DFT results

Q: What does r2SCAN give for Y5Cu2 [C2/c]?
A: The ΔE_H₂O* (r2SCAN) is -1.09 eV, the ΔE_NH₃* (r2SCAN) is -1.10 eV and the E_ads(H₂O) − E_ads(NH₃) (r2SCAN) is 0.009 eV.

Q: What does r2SCAN give for Y₂Cu₁₇(112̄0) surface [#166]?
A: The ΔE_H₂O* (r2SCAN) is -1.02 eV, the ΔE_NH₃* (r2SCAN) is -1.13 eV and the E_ads(H₂O) − E_ads(NH₃) (r2SCAN) is 0.103 eV.

Task: estimate the r2SCAN result for CuNi₂O₄(111) surface [#227] (slab: large).
Answer: ΔE_H₂O* (r2SCAN) -1.27 eV, ΔE_NH₃* (r2SCAN) -1.80 eV and E_ads(H₂O) − E_ads(NH₃) (r2SCAN) 0.53 eV

Q: What does r2SCAN give for Li₆MgNi₇O₁₆(115) surface [#2]?
A: The ΔE_H₂O* (r2SCAN) is -0.76 eV.

Q: What does r2SCAN give for YRu₂P₂(001) surface [#139]?
A: The ΔE_H₂O* (r2SCAN) is -0.85 eV, the ΔE_NH₃* (r2SCAN) is -0.99 eV and the E_ads(H₂O) − E_ads(NH₃) (r2SCAN) is 0.141 eV.

Task: estimate the r2SCAN result for Ru₂Ir₃(201̄) surface [#15].
Answer: ΔE_H₂O* (r2SCAN) -0.68 eV, ΔE_NH₃* (r2SCAN) -1.25 eV and E_ads(H₂O) − E_ads(NH₃) (r2SCAN) 0.573 eV

Task: estimate the r2SCAN result for Mo₃B₂ [#127] (remark: −1.15 eV on another face).
Answer: ΔE_H₂O* (r2SCAN) -0.80 eV